GGA-PBEsol predicts that the (100) surface of HfWTe8 (P422) (19.8 Å film) has a DOS within ~0.2 eV of E_F of 0.530 states/eV per atom.
GGA-PBEsol predicts that TiAuAg₂ (110) (P4/mmm) (9.5-Å-thick slab) has a DOS within ~0.2 eV of E_F of 0.715 states/eV per atom, a spin polarization near the Fermi level of 16.40 % and a highest spin moment of any atom of 0.969 μ_B.